Calculations on the (11-20) surface plane of Cd3HgTe4 [P3m1] (4.6 Å thick film) with HSE06 yield a valence band maximum below the vacuum level of 5.93 eV. With LDA, we obtain for the (110) surface of Cd2OSe [Cmc21] (7.2 Å film) (remark: doubtful: the cells may differ in a second way, such as a distortion that only some of them made, so their differences needn't come from the stated change) a valence band maximum below the vacuum level of 5.92 eV. Calculations on an isolated sheet of In6S3Se2Te [Cm] (2L) with r²SCAN+D3(BJ) (remark: doubtful) yield a valence band maximum below the vacuum level of 6.12 eV. With r²SCAN+SOC, we obtain for the (100) surface plane of yttrium orthotantalate (YTaO4) [Pmn21] (10.6 Å thick film) (remark: doubtful: the cells may differ in a second way, such as a distortion that only some of them made, so their differences needn't come from the stated change) a valence band maximum below the vacuum level of 5.95 eV. With HLE17, we obtain for the (100) surface plane of InLaOSe2 [P4/nmm] (4.1 Å thick film) a valence band maximum below the vacuum level of 6.67 eV. With HSEsol, we obtain for a neutral vanadium-on-I antisite (next to 1 Cd and 2 V) in a sheet of CdI4V (simulation box of 36 atoms) (remark: doubtful) a valence band maximum below the vacuum level of 5.43 eV. Calculations on the (010) surface of YS2 [C2/m] (4.3 Å film) with r2SCAN yield a valence band maximum below the vacuum level of 5.60 eV. With HISS, we obtain for the (010) surface plane of AlGa3SeTe5 [Cm] (4.1 Å thick film) a valence band maximum below the vacuum level of 6.24 eV.